LC-ωPBE-D3(BJ)/SMD//B3LYP-D4 gives the aqueous cleavage of the Si-C bond of Si(OH)3-CH3 (a cluster model of a low-k organosilicate) by acid hydrolysis with H3O⁺ (1 further explicit water, etchant at 1 mol/L, an alternative to the lowest path found, direct path with no adduct) (remark: this method missed its lab check; with so few waters the barrier may be far off) a Gibbs free energy barrier at 25 °C (largest rise from the reactants or any preceding minimum) of 167.6 kJ mol⁻¹.
LAK on r²SCAN geometries predicts that an O atom (bonded to 4 Zn at 1.93 to 2.05 Å) in amorphous In-Zn-O with In:Zn = 1:5 (pristine, quenched model 3) (remark: such values missed their lab check; a learned potential made the glass) has an oxygen-17 quadrupolar coupling C_Q of -0.93 MHz.
r²SCAN+rVV10 with HSE06 band edges + a hydrogenic model with r²SCAN's band mass gives Zr_Bi in rhombohedral Bi₂Se₃ (under the most favourable growth conditions for the dopant, Δμ_Zr = -3.26 eV and Δμ_Bi = 0 eV relative to the elemental phases) (remark: not checked against measurements) a ΔEf(q = 0) with the Fermi energy at the VBM of 0.47 eV.
r²SCAN ΔSCF on r²SCAN+rVV10 geometries gives a C atom (bonded to 2 H and C, and to O of the surface) of intact adsorbed C2H4 on pristine monoclinic HfO₂(001) (coverage = 0.95/nm2) (remark: its lab check passed, but had no case like this; the surface is metastable, as it has a lower form; a bond of the surface opens) a C 1s BE (vs. E_vac of the adsorbate-free surface, one-point calibration to experiment) of 291.43 eV.